{"compound": "zinc oxide (ZnO)", "system": "Cu_Zn, charge +1, spin 1, about C1 symmetry, nucleus: Zn with 4 O at 1.95 to 2.04 Å, 3.21 Å from the atom with the most spin, mean of 3 alike", "method": "r²SCAN on HSE06 geometries", "remark": "the isotropic part lacks core polarization", "isotropic part of the zinc-67 hyperfine coupling [MHz]": -3.72, "b(⁶⁷Zn) (hyperfine convention A∥ = a + 2b) [MHz]": -0.47}